{"compound": "trigonal SrAu2AgZn2", "space_group": "P-3m1", "system": "neutral Sr-site vacancy, 36-atom cell, μi = μi(pure element)", "method": "r²SCAN", "remark": "doubtful", "energy of formation [eV]": 3.45}
{"compound": "V2WFe", "space_group": "Fm-3m", "system": "neutral W-on-Fe antisite, 32-atom cell, from the pure elements", "method": "GGA-PBEsol", "energy of formation [eV]": 0.32}
{"compound": "tetragonal Ca2ScPd4Ge3", "space_group": "P-4m2", "system": "neutral Ge-on-Pd antisite (site 1 of 3), 30-atom cell, μi = μi(pure element)", "method": "PET-OMat-S (machine-learned potential)", "energy of formation [eV]": 0.98}
{"compound": "rhombohedral Rb2KAg3Sb2", "space_group": "R-3m", "system": "neutral K-on-Ag antisite, 32-atom cell, μi = μi(pure element)", "method": "HSE", "remark": "doubtful: it includes the strain energy of another functional's geometry", "energy of formation [eV]": 0.73}
{"compound": "trigonal Hf2NiCu3Ga2", "space_group": "P3m1", "system": "neutral Ga-site vacancy (next to 6 Cu), 32-atom cell, μi = μi(pure element)", "method": "HSE", "remark": "doubtful: it includes the strain energy of another functional's geometry", "energy of formation [eV]": 2.65}
{"compound": "rhombohedral SnSSe", "space_group": "R3m", "system": "neutral native Se interstitial, 24-atom cell, μi = μi(pure element)", "method": "r²SCAN", "energy of formation [eV]": 1.88}
{"compound": "orthorhombic HfTi2AlN", "space_group": "Cmcm", "system": "neutral Ti-site vacancy, 30-atom cell, μi = μi(pure element)", "method": "HSE", "remark": "doubtful: it includes the strain energy of another functional's geometry", "energy of formation [eV]": 3.57}
{"compound": "tetragonal RuCu3Zn4", "space_group": "P4/mmm", "system": "neutral Cu-on-Ru antisite, 32-atom cell, μi = μi(pure element)", "method": "SOGGA", "remark": "doubtful: it includes the strain energy of another functional's geometry", "energy of formation [eV]": -0.01}
{"compound": "tetragonal RuCuAl4", "space_group": "P4/mmm", "system": "neutral Al-on-Cu antisite, (001) biaxial strain ε = +0.75%, 24-atom cell, relative to the pure elements", "method": "MS2", "remark": "doubtful: it includes the strain energy of another functional's geometry", "energy of formation [eV]": 0.75}
{"compound": "hexagonal TiW2NbSe8", "space_group": "P-6m2", "system": "neutral Ti-on-W antisite, 36-atom cell, μi = μi(pure element)", "method": "r2SCAN+rVV10", "energy of formation [eV]": -1.13}
{"compound": "trigonal Ga2Al4As3Sb3", "space_group": "P3m1", "system": "neutral Ga-on-As antisite (next to 1 Al and 3 Ga), 48-atom cell, μi = μi(pure element)", "method": "GGA-PBEsol", "energy of formation [eV]": 1.99}
{"compound": "tetragonal Y4Rh3Au", "space_group": "P4/mmm", "system": "neutral Y-site vacancy (14-fold site), 32-atom cell, μi = μi(pure element)", "method": "r2SCAN+SOC", "remark": "doubtful: it includes the strain energy of another functional's geometry", "energy of formation [eV]": 3.20}
{"compound": "monoclinic InGaN2", "space_group": "Pc", "system": "neutral Ga-site vacancy (site 1 of 2), 32-atom cell, μi = μi(pure element)", "method": "HSE", "remark": "doubtful: it includes the strain energy of another functional's geometry", "energy of formation [eV]": 7.71}
{"compound": "In3Ga3As4Sb2", "space_group": "Pm", "system": "neutral Ga vacancy (site 3 of 3), 24-atom cell, from the pure elements", "method": "rev-vdW-DF2", "remark": "doubtful: it includes the strain energy of another functional's geometry", "energy of formation [eV]": 1.27}
{"compound": "MgCr6P4", "space_group": "P-6m2", "system": "neutral Cr vacancy (4-fold site), 33-atom cell, from the pure elements", "method": "PET-OMat-S (machine-learned potential)", "energy of formation [eV]": 0.92}
{"compound": "ZrTi5N6", "space_group": "P4/mmm", "system": "neutral N interstitial, 48-atom cell, from the pure elements", "method": "r2SCAN+SOC", "remark": "doubtful: it includes the strain energy of another functional's geometry", "energy of formation [eV]": 3.16}
{"compound": "trigonal ruthenium triiodide", "space_group": "P-31m", "system": "neutral Ru-site vacancy, iodine-rich, 24 atoms/cell", "method": "r2SCAN+D3(BJ)", "remark": "doubtful: the reference from which the result counts may be unsound", "energy of formation [eV]": -0.46}
{"compound": "triclinic SrLaCuTe3", "space_group": "P-1", "system": "neutral La-on-Sr antisite, 36-atom cell, μi = μi(pure element)", "method": "SevenNet-0 (machine-learned potential)", "energy of formation [eV]": -0.19}
{"compound": "orthorhombic YMnSi", "space_group": "Pnma", "system": "neutral Y-on-Mn antisite, 24-atom cell, μi = μi(pure element)", "method": "PET-OMat-S (machine-learned potential)", "energy of formation [eV]": 0.92}
{"compound": "orthorhombic Sc3AsS2", "space_group": "Immm", "system": "neutral native As interstitial, 30-atom cell, μi = μi(pure element)", "method": "HSE", "remark": "doubtful: it includes the strain energy of another functional's geometry", "energy of formation [eV]": 3.59}
{"compound": "rhombohedral Cd3Zn4Se7", "space_group": "R3", "system": "neutral O in an interstitial position, 28-atom cell, μi = μi(pure element)", "method": "mBEEF", "remark": "doubtful: it includes the strain energy of another functional's geometry", "energy of formation [eV]": -0.20}
{"compound": "zinc-blende indium monophosphide", "system": "neutral In-site vacancy, indium-rich, 32 atoms/cell", "method": "r²SCAN", "energy of formation [eV]": 4.84}
{"compound": "scheelite-type yttrium vanadate", "space_group": "I41/a", "system": "neutral native O interstitial, 24-atom cell, μi = μi(pure element)", "method": "HSE", "remark": "doubtful: it includes the strain energy of another functional's geometry", "energy of formation [eV]": 2.09}
{"compound": "rhombohedral CuCo3Ni2S8", "space_group": "R3m", "system": "neutral Ni-site vacancy (6-fold site), 28-atom cell, μi = μi(pure element)", "method": "GGA-PBEsol", "energy of formation [eV]": 2.62}